Computed values

the reaction hfac* + CH3OH* → Hhfac* + CH3O* on Ru(0001), Hhfac: hexafluoroacetylacetone (enol), hfac: hexafluoroacetylacetonate | RPBE//rev-vdW-DF2 (remark: not checked against measurements) | reaction energy relative to isolated adsorbed species, without coadsorbate interactions -0.09 eV
clean (110) surface of molybdenum, reaction Ru(tmm)(CO)3 → Ru(tmm)(CO)2* + CO* (Ru(tmm)(CO)3 = tricarbonyl(trimethylenemethane)ruthenium) at a full inhibitor layer of aniline (bound by aniline → C6H6N* + ½ H2; 2.6 per nm²), cell footprint 1.54 nm² | rev-vdW-DF2//r2SCAN+rVV10 (remark: not checked against measurements; the inhibitors move aside, over an unknown barrier) | ΔE, separated reactants → adsorbed products 0.04 eV